Computed values

Y2Si2O7 with an amorphous structure, reaction Si-O + NH3 → Si-NH2 + H-O of one molecule with one Si-O bond, 1.61 Å Si–O bond, the one site taken for a low TS, attacked Si neighbours 4 O, leaving O neighbours 1 Si and 2 Y, 88° and 141° to the bond, FS by r2SCAN+rVV10 (remark: a learned potential made the glass; other bonds change too; the attacked bond doesn't fully break) => interatomic distance from the attacked Si center to the leaving-group O 1.82 Å, separation between the Si under attack and the incoming molecule's N 1.89 Å, N–H distance (N from the molecule, H the transferred atom) 3.18 Å, distance of the transferred hydrogen atom from the leaving oxygen atom 0.98 Å
amorphous Si44O66 (SiOₓ, x = 1.5), reaction Si-O + NH3 → Si-NH2 + H-O of one molecule with one Si-O bond, at one 1.63 Å bond picked for a low transition state, with the attacked Si bonded to 3 O and 1 Si, and the leaving O to 2 Si at an angle of 157° to the bond, with the molecule beside it, before it reacts by r2SCAN+rVV10 (remark: the glass is a bond-switching model) => interatomic distance from the attacked Si center to the leaving-group O 1.63 Å, separation between the Si under attack and the incoming molecule's N 4.93 Å, N–H distance (N from the molecule, H the transferred atom) 1.02 Å, distance of the transferred hydrogen atom from the leaving oxygen atom 5.10 Å